Calculated properties

Ga5Hf2Ni3 [Cmc21, No. 36] by DFT (r2SCAN) => states at the Fermi level per eV per atom of its element (Hf 5d) 0.59, states at the Fermi level per eV per atom of its element (Ni 3d) 0.31, states at the Fermi level per eV per atom of its element (Ga 4s) 0.026, states at the Fermi level per eV per atom of its element (Ga 4p) 0.21
Fe2Pd3Pt [Cmmm, No. 65] by DFT (r2SCAN) => states at the Fermi level per eV per atom of its element (Fe 3d) 0.79, states at the Fermi level per eV per atom of its element (Pd 4d) 0.36, states at the Fermi level per eV per atom of its element (Pt 5d) 0.46